{"compound": "hexagonal Rb3Sb", "space_group": "P6_3/mmc", "system": "electrons as charge carriers", "method": "r2SCAN + SOC", "remark": "The undoped crystal's own electrons and holes change the coefficient by 10 μV/K or more up to 10¹⁸ per cm³ at 600 K and up to 10¹⁹ at 900 K, and the second set's often at heavier doping and lower temperature too. Those values hang on the gap, and on giving electrons and holes the same relaxation time. r2SCAN usually makes a gap too narrow. HSE06 gives these bands a gap of 0.59 eV", "thermopower at 600 K for a doping level of 1e+18 cm⁻³ [uV/K]": -289, "thermopower at 600 K for a doping level of 1e+19 cm⁻³ [uV/K]": -177, "thermopower at 600 K for a doping level of 1e+20 cm⁻³ [uV/K]": -62}
{"compound": "La2Pd2AsPO2", "space_group": "P4mm", "system": "absolute temperature 300 K", "method": "r²SCAN", "cubic force at classical thermal amplitudes (% of harmonic)": 21, "percentage share of four-phonon interactions in the scattering of heat-conducting phonons": 17, "coherences' conductivity κC as a percentage of total lattice thermal conductivity": 4}
{"compound": "Ag2SnTe2S", "space_group": "Cmc2_1", "system": "electrons as charge carriers", "method": "r2SCAN + SOC", "remark": "The undoped crystal's own electrons and holes change the coefficient by 10 μV/K or more up to 10¹⁸ per cm³ at 300 K, up to 10¹⁹ at 600 K and up to 10¹⁹ at 900 K, and the second set's often at heavier doping and lower temperature too. Those values hang on the gap, and on giving electrons and holes the same relaxation time. r2SCAN usually makes a gap too narrow. HSE06 gives these bands a gap of 0.52 eV", "thermopower at 600 K for a doping level of 1e+18 cm⁻³ [uV/K]": -120, "thermopower at 600 K for a doping level of 1e+19 cm⁻³ [uV/K]": -128, "thermopower at 600 K for a doping level of 1e+20 cm⁻³ [uV/K]": -106, "thermopower at 600 K for a doping level of 1e+21 cm⁻³ [uV/K]": -62}
{"compound": "calcium zinc antimonide (CaZn2Sb2)", "space_group": "P-3m1", "system": "mobile holes (h⁺)", "method": "HSE06 + SOC", "thermopower at 600 K for a doping level of 1e+18 cm⁻³ [uV/K]": 26, "thermopower at 600 K for a doping level of 1e+19 cm⁻³ [uV/K]": 243, "thermopower at 600 K for a doping level of 1e+20 cm⁻³ [uV/K]": 102}
{"compound": "BaSb2O6", "space_group": "P-31m", "system": "absolute temperature 300 K", "method": "r²SCAN", "frequency below which phonons contribute 50% of κL [cm-1]": 74, "frequency below which phonons contribute 90% of κL [cm-1]": 280}
{"compound": "Al5P3Se3", "space_group": "Pmm2", "system": "absolute temperature 300 K", "method": "r²SCAN", "frequency below which phonons contribute 50% of κL [cm-1]": 65, "frequency below which phonons contribute 90% of κL [cm-1]": 174}
{"compound": "Tb3Si2S8I", "space_group": "C2/c", "system": "absolute temperature 300 K", "method": "r²SCAN", "wavenumber below which modes carry 50% of the heat in a polycrystal with 100 nm grains [cm-1]": 38, "wavenumber below which modes carry 90% of the heat in a polycrystal with 100 nm grains [cm-1]": 199}
{"compound": "magnesium titanium oxide (MgTi2O5)", "space_group": "P2_1", "method": "r²SCAN", "elastic modulus c11 [GPa]": 287, "elastic modulus c12 [GPa]": 91.5, "elastic modulus c13 [GPa]": 159, "elastic modulus c22 [GPa]": 270, "elastic modulus c23 [GPa]": 111, "elastic modulus c33 [GPa]": 303}
{"compound": "Mg2TiTa2N6", "space_group": "C2/m", "system": "holes", "method": "HSE06 + SOC", "thermopower at 600 K for a doping level of 1e+18 cm⁻³ [uV/K]": 611, "thermopower at 600 K for a doping level of 1e+19 cm⁻³ [uV/K]": 415, "thermopower at 600 K for a doping level of 1e+20 cm⁻³ [uV/K]": 238, "thermopower at 600 K for a doping level of 1e+21 cm⁻³ [uV/K]": 116}
{"compound": "LiInW2O8", "space_group": "C2/c", "method": "r²SCAN", "remark": "without LO-TO splitting", "highest-frequency Γ mode without LO–TO splitting [cm-1]": 920}
{"compound": "Cu2HgGeTe2Se2", "space_group": "C2", "method": "r2SCAN+rVV10", "lattice vibrational free energy at 50 K [meV atom⁻¹]": 22, "lattice vibrational free energy at 100 K [meV atom⁻¹]": 16, "lattice vibrational free energy at 200 K [meV atom⁻¹]": -11, "lattice vibrational free energy at 298 K [meV atom⁻¹]": -49, "lattice vibrational free energy at 600 K [meV atom⁻¹]": -210, "lattice vibrational free energy at 1000 K [meV atom⁻¹]": -483}
{"compound": "CuP3O8", "space_group": "C2/m", "system": "mobile holes (h⁺)", "method": "r2SCAN + SOC", "remark": "The holes are so heavy that they may hop rather than move in bands, which the calculation assumes", "thermopower at 900 K for a doping level of 1e+18 cm⁻³ [uV/K]": 842, "thermopower at 900 K for a doping level of 1e+19 cm⁻³ [uV/K]": 644, "thermopower at 900 K for a doping level of 1e+20 cm⁻³ [uV/K]": 445, "thermopower at 900 K for a doping level of 1e+21 cm⁻³ [uV/K]": 243}